rev-vdW-DF2 run on few-layer MoSe2 (5 layers, AbA BcB AbA CaC AbA stacking order), sites labeled bottom to top, uppercase for anions and lowercase for cations (remark: not checked against measurements) finished: calculated band gap Eg = 0.89 eV
HSE06 on r²SCAN+rVV10 geometries run on Zn0.67Mg0.33O (wurtzite), Sc content 12.5% of cation sites, compensating cation vacancies 6.25% of cation sites, no applied stress, one SQS realization with cell contents Zn23Mg16Sc6O48 (remark: this method missed its lab check) finished: calculated band gap Eg (counting any defect levels) = 3.02 eV
GGA-PBEsol run on layered hexagonal AlN alloyed with Ca and Sn (12.5% and 12.5% of the cation sublattice, respectively), flat layers imposed, no applied stress, one SQS realization with cell contents Al36Ca6Sn6N48 (remark: the same calculation in HSE06 missed its lab check) finished: calculated band gap Eg (counting any defect levels) = 1.10 eV
r²SCAN run on B3-type GaN with cation-site occupancies of 16.7% Sr and 16.7% Hf, no applied stress, one SQS realization with cell contents Ga32Sr8Hf8N48 (remark: the same calculation in HSE06 missed its lab check) finished: calculated band gap Eg (counting any defect levels) = 1.60 eV
HSE06 on r²SCAN+rVV10 geometries run on HfO2 (orthorhombic, Pca21, polar) with 3.12% of the anions replaced by N and 3.12% by F, tetragonal-phase-mediated homogeneous ferroelectric switching, Hf32O60N2F2 supercell, zero external stress (remark: the tetragonal structure is distorted) finished: calculated band gap Eg (at the transition state) = 5.93 eV
LDA run on Sr-substituted polar orthorhombic Hf0.5Zr0.5O2 with Sr on 3.12% of cation sites and 1.56% of the O sites vacant to compensate it, lattice-matched to the polar phase's (001) plane under +3% biaxial strain, own minimum-energy orientation, cation disorder from a single Zr16Hf15SrO63 SQS (remark: not checked against measurements) finished: calculated band gap Eg (counting any defect levels) = 3.59 eV
r²SCAN run on rock-salt AlN co-doped with 16.7 at.% Ga and 16.7 at.% Gd (cation basis), no applied stress, one SQS realization with cell contents Al32Ga8Gd8N48 (remark: the same calculation in HSE06 missed its lab check; 4f levels left out) finished: calculated band gap Eg (counting any defect levels) = 2.80 eV
LDA run on a bilayer of ZrSSe (Se-Zr-S from the bottom) on ZrS2 in AbC BcA stacking, sites lettered from the bottom, anions in capitals, strained to a common lattice (remark: not checked against measurements) finished: calculated band gap Eg = 0.28 eV